Computed values

When polar orthorhombic (Pca21) Hf0.5Zr0.5O2 with Ca on 6.25% of the cation sites and Nb on 12.5% of the cation sites (stress-free, one quasi-random Hf13Zr13Nb4Ca2O64 cell) is calculated with r2SCAN+rVV10, the volume per cation site is 33.53 Å³ and the mean anion polar displacement (fluorite reference) is 0.284 Å.
When charge-compensated Mn-doped tetragonal Hf0.5Zr0.5O2 (P42/nmc) with Mn on 9.38% of cation sites and vacancies on 4.69% of O sites (zero external stress, random alloy modelled by one Zr15Hf14Mn3O61 SQS) is calculated with r2SCAN+rVV10 (remark: the tetragonal cell is distorted, and is tetragonal only on average), the mean Z* of Mn is 2.56 e, the mean Z* of Hf is 5.24 e, the mean Z* of Zr is 5.31 e and the mean Z* of O is -2.64 e.
When Ca3Ni4Ga4 in I-43m (crystal structure from r2SCAN) is calculated with r2SCAN with spin–orbit coupling, the ρ₀λ figure of merit in the constant-mean-free-path approximation is 23.3 ×10⁻¹⁶ Ω m².
When an O atom (bonded to 2 In and 1 Zn; 1.83 Å from the defect) at an O vacancy holding two H (charge +2; as one H on metal and a hydroxyl; the missing O was bonded to 3 In; nearest metals In at 2.1 Å, In at 2.1 Å, In at 2.3 Å, In at 3.4 Å and In at 3.6 Å) in amorphous In-Zn oxide (In:Zn = 5:1) is calculated with DFT (r2SCAN) (remark: not checked against measurements; a learned potential made the glass; includes a lasting rearrangement of the glass; without the cell's charged background, about 0.2 eV higher per unit of positive charge; with the core hole its sign may differ), the initial-state oxygen 1s core-electron binding energy minus its mean value in the film without defects is 0.08 eV and the O 1s BE shift (initial state only, same atom, defective minus pristine) is 0.60 eV.